Crystal & Space group & System & Method & Remark & Result \\
\hline
WMoSi$_{4}$ & #12 & (100)-oriented surface, t$_{film}$ = 7.9 Å & optB88-vdW & - & DOS within ~0.2 eV of E$_{F}$ 0.507 states/eV per atom \\
VMoN$_{2}$ & #187 & (11$\bar{2}$0)-oriented surface, t$_{film}$ = 8.5 Å & DFT-PBE & - & DOS within ~0.2 eV of E$_{F}$ 0.471 states/eV per atom \\
AgAl & #187 & (11$\bar{2}$0)-oriented surface, t$_{film}$ = 5.9 Å & DFT (LDA) & doubtful & DOS within ~0.2 eV of E$_{F}$ 0.309 states/eV per atom \\
Ni$_{2}$SbTe$_{2}$ & #194 & freestanding sheet, 2-layer slab & r2SCAN+rVV10 & - & DOS within ~0.2 eV of E$_{F}$ 0.455 states/eV per atom \\
In2AlP2Sb & I4mm & (100) surface, 7.4 Å film & rev-vdW-DF2 & - & DOS within ~0.2 eV of E$_{F}$ 0.340 states/eV per atom \\
face-centered cubic gold & - & (111)-oriented surface, t$_{film}$ = 16.8 Å & DFT-PBE & - & DOS within ~0.2 eV of E$_{F}$ 0.307 states/eV per atom \\
palladium & #225 & (001)-oriented surface, t$_{film}$ = 5.9 Å & DFT-PBE & - & DOS within ~0.2 eV of E$_{F}$ 2.339 states/eV per atom \\
In & I4/mmm & - & DFT-r2SCAN & - & DOS within ~0.2 eV of E$_{F}$ 0.422 states/eV per atom; average band velocity magnitude at E$_{F}$ 15.79 10⁵ m/s \\
TiO & - & (10-11) film, about 7 Å thick, with S for the outermost O & DFT-r2SCAN & - & DOS within ~0.2 eV of E$_{F}$ 0.614 states/eV per atom \\
CoPdNi & #156 & (11$\bar{2}$0)-oriented surface, t$_{film}$ = 5.2 Å & DFT-PBEsol & - & DOS within ~0.2 eV of E$_{F}$ 1.206 states/eV per atom; spin polarisation near the Fermi level -76.09 %; maximum local spin moment 1.997 μB \\
iron & - & thin (0001)-oriented layer, roughly 10 Å in thickness, outermost Fe sites occupied by Cu & DFT (LDA) & doubtful & DOS within ~0.2 eV of E$_{F}$ 0.912 states/eV per atom \\
NiSb2 & Pnnm & (001) surface, 11.7 Å film & r2SCAN+rVV10 & - & DOS within ~0.2 eV of E$_{F}$ 0.515 states/eV per atom \\
PdCo$_{2}$ & #164 & (10$\bar{1}$0)-oriented surface, t$_{film}$ = 11.4 Å & DFT-PBE & - & DOS within ~0.2 eV of E$_{F}$ 1.093 states/eV per atom; spin polarisation near the Fermi level -74.26 %; maximum local spin moment 1.963 μB \\
CdO & - & (001) film, about 12 Å thick & DFT-PBE & doubtful & DOS within ~0.2 eV of E$_{F}$ 0.051 states/eV per atom \\
cobalt ditelluride & #58 & (010)-oriented surface, t$_{film}$ = 12.4 Å & DFT-PBEsol & - & DOS within ~0.2 eV of E$_{F}$ 0.462 states/eV per atom \\
CoNi$_{4}$Al$_{5}$ & #83 & - & vdW-DF-cx & - & DOS within ~0.2 eV of E$_{F}$ 0.510 states/eV per atom; maximum local spin moment 0.000 μB \\
molybdenum mononitride & - & thin (11$\bar{2}$0)-oriented layer, slab thickness of about 9 Å & DFT-PBEsol & - & DOS within ~0.2 eV of E$_{F}$ 0.632 states/eV per atom \\
MnFe & #123 & (101)-oriented surface, t$_{film}$ = 11.9 Å & DFT-PBEsol & doubtful & DOS within ~0.2 eV of E$_{F}$ 1.345 states/eV per atom \\
ZrMoSi & #69 & (110)-oriented surface, t$_{film}$ = 6.6 Å & DFT-PBE & - & DOS within ~0.2 eV of E$_{F}$ 1.124 states/eV per atom \\
ThRh2Si2 & I4/mmm & (100) surface, 6.1 Å film & r2SCAN+SOC & - & DOS within ~0.2 eV of E$_{F}$ 0.728 states/eV per atom \\
WMoGeSi3 & Amm2 & (010) surface, 4.6 Å film & AM05 & - & DOS within ~0.2 eV of E$_{F}$ 0.666 states/eV per atom \\
FeCoO$_{4}$ & #10 & freestanding sheet, 1 monolayer & DFT (LDA) & - & DOS within ~0.2 eV of E$_{F}$ 0.660 states/eV per atom; spin polarisation near the Fermi level -82.12 %; maximum local spin moment 1.813 μB \\
BaFe2PAs & I4mm & (100) surface, 7.7 Å film & DFT (LDA) & doubtful & DOS within ~0.2 eV of E$_{F}$ 1.464 states/eV per atom \\
NaCl-type lutetium monosulfide & - & (110)-oriented surface, t$_{film}$ = 5.6 Å & DFT-PBEsol & doubtful & DOS within ~0.2 eV of E$_{F}$ 0.637 states/eV per atom \\
niobium monocarbide & #216 & (110)-oriented surface, t$_{film}$ = 6.8 Å & DFT-PBE & - & DOS within ~0.2 eV of E$_{F}$ 0.309 states/eV per atom \\
CoPtNi & #156 & (11$\bar{2}$0)-oriented surface, t$_{film}$ = 5.2 Å & DFT-PBEsol & - & DOS within ~0.2 eV of E$_{F}$ 1.248 states/eV per atom; spin polarisation near the Fermi level -69.16 %; maximum local spin moment 2.049 μB \\
L12 NbCo3 & Pm-3m & (111) surface, 6.2 Å film & DFT-PBEsol & - & DOS within ~0.2 eV of E$_{F}$ 1.770 states/eV per atom \\
body-centered cubic molybdenum & - & (110)-oriented surface, t$_{film}$ = 11.2 Å & DFT-PBEsol & - & DOS within ~0.2 eV of E$_{F}$ 0.837 states/eV per atom \\
TaSn$_{2}$S$_{3}$Se$_{3}$ & #8 & freestanding sheet, 2-layer slab & DFT (LDA) & - & DOS within ~0.2 eV of E$_{F}$ 0.215 states/eV per atom \\
TaPtAs$_{2}$Br$_{2}$ & #6 & - & DFT (LDA) & - & DOS within ~0.2 eV of E$_{F}$ 0.367 states/eV per atom \\
Ir$_{5}$CoAl$_{6}$ & #65 & (010)-oriented surface, t$_{film}$ = 19.1 Å & DFT-r2SCAN & - & DOS within ~0.2 eV of E$_{F}$ 0.243 states/eV per atom; spin polarisation near the Fermi level -4.31 %; maximum local spin moment 1.151 μB \\
Ba$_{2}$IrO$_{4}$ & #139 & (001)-oriented surface, t$_{film}$ = 19.6 Å & DFT (LDA) & - & DOS within ~0.2 eV of E$_{F}$ 0.479 states/eV per atom \\